With r²SCAN on r²SCAN+rVV10 geometries, we obtain for adsorbed atomic S on clean Rh(111) surface (adsorbate coverage of 1.01 per nm²) a surface work function in the presence of the adsorbate of 5.19 eV. With r²SCAN on r²SCAN+rVV10 geometries, we obtain for intact adsorbed C2H2 on clean Si-Co-Si trilayer-terminated CoSi2(111) (adsorbate coverage of 0.91 per nm²) a surface work function in the presence of the adsorbate of 4.94 eV.